Simulation summary

Formula	Symmetry	System	Functional	Remark	Result
fluorinated bixbyite Y2O3(111), with 3.1 F per nm²	-	reaction Y(hfac)* + F* + Hhfac(g) → Y(hfac)2* + HF(g) at a top Y atom (originally bonded to 3 O and 3 F), 1.94 nm² cell	HSE06-D3(BJ)//r²SCAN+rVV10	not checked against measurements; a state may be metastable	reaction energy ΔE for taking up the ligand -0.22 eV
monoclinic hafnium dioxide	P2_1/c	Ta_i, net spin 1 μB at charge +4 and 0 μB at charge +3	DD-r²SCAN	the spin is unsure; an unsure charge correction; the host also self-traps holes; such barriers missed their lab check, and real ones can be far lower	classical activation energy for hole capture at charge +3, from the CC diagram 2.42 eV; non-radiative hole-capture barrier by Marcus theory, starting from charge state +3 2.46 eV
a-GaZnO (Ga:Zn = 2:1)	-	Ga atom (neighbours O at 1.81, 1.83, 1.86 and 1.96 Å; nearest metal Zn at 2.74 Å; 4.65 Å from the defect) at an O vacancy (charge +1; the missing O was bonded to 3 Ga; nearest metals Ga at 1.8 Å, Ga at 1.9 Å, Ga at 2.7 Å, Ga at 3.4 Å and Zn at 3.4 Å)	HSE06 on r²SCAN geometries	not checked against measurements; a learned potential made the glass; this method's Ga and In couplings were 30 to 70% too small in two measured radicals; the isotropic part lacks core polarization; this form is never the stable one in HSE06	⁶⁹Ga isotropic hyperfine coupling constant 98.0 MHz; smallest-magnitude ⁶⁹Ga A-tensor principal value 95.0 MHz; ⁶⁹Ga hyperfine principal value (intermediate in magnitude) 95.0 MHz; gallium-69 principal hyperfine parameter A of largest magnitude 104 MHz
the reactant complex of the gas-phase abstraction Pt(MeCp)(CH3)3 + CH3 → Pt(cyclo[C(CH2)CHCHCHCH])(CH3)3 + CH4	-	doublet	ωB97X-D3(BJ)	-	distance between the C and H atoms whose bond is broken in the reaction 1.10 Å; Mayer bond order of the C–H bond broken in the reaction 0.96; d(C–H) for the bond formed by the reaction 2.81 Å; C-H MBO (bond formed on reaction) 0.03